DFT results

Ba2Ga4Ge13 (Fd-3m), no spin | r²SCAN | theoretical Eg^dir 0.82 eV
rhombohedral Co₂FeSe₃ (R-3c, No. 167) | r2SCAN+rVV10 | density ρ 6.87 g/cm³ | energy above the lowest-energy combination of other phases 90 meV atom⁻¹ | atomisation energy per atom 4.07 eV per atom | electronic DOS g(EF) 0.39 per eV per atom
tetragonal Mn₂Be (I4/mcm, No. 140) | r²SCAN | volume per atom 11.7 A^3/atom
monoclinic Sc₂NbO₅ (P2₁/c, No. 14) | r²SCAN | energy above the lowest-energy combination of other phases 85 meV atom⁻¹ | atomisation energy per atom 6.98 eV per atom
scottyite (BaCu₂Si₂O₇) | r²SCAN | E_f -2.37 eV per atom
orthorhombic ReFeNi₂ (Cmcm, No. 63) | r²SCAN | magnetic moment per atom 0.00 μB/atom
monoclinic Fe₂OCl₄ (C2/m, No. 12) | r2SCAN+U+rVV10 | B0 20 GPa
monoclinic CoSnF₇ (P2₁, No. 4) | r2SCAN+U+rVV10 | site magnetic moment (max.) 3.11 μB | Js 0.00 T | magnetic energy difference ΔE = E_other − EFM (lowest-energy other order) -41 meV per magnetic atom
rhombohedral InAlBi₂ (R-3m, No. 166) | r2SCAN+rVV10 | density ρ 6.57 g/cm³ | energy above the lowest-energy combination of other phases 104 meV atom⁻¹ | atomisation energy per atom 2.79 eV per atom | electronic DOS g(EF) 0.05 per eV per atom
triclinic yttrium zirconate (Y₂Zr₂O₇) (P-1, No. 2) | r2SCANh | E_f -3.82 eV per atom; vs experiment: Y2Zr2O7 (Fm-3m): formation enthalpy = -985.18 kcal/mol (298 K)
tetragonal Rb₂SrTc₂O₅F₂ (I4/mmm, No. 139) | r²SCAN | G-modulus 40 GPa | elastic modulus (E) 104 GPa
Fe2B3 (P21/m) | r²SCAN (remark: the magnetic order is undecided) | magnetic moment per atom 0.00 μB/atom